HSE06 predicts that the Ir<sub>i</sub> defect in wurtzite gallium nitride (charge 0, spin 1/2, about Cs symmetry, nucleus: Ga with 4 N at 1.91 to 1.96 Å, 4.28 Å from the atom with the most spin) (remark: the isotropic part lacks core polarization) has an isotropic hf interaction constant a of ⁶⁹Ga of -11.5 MHz and a Ga-69 dipolar hyperfine constant A<sub>dip</sub> (A∥ = A<sub>iso</sub> + 2A_dip) of -0.46 MHz.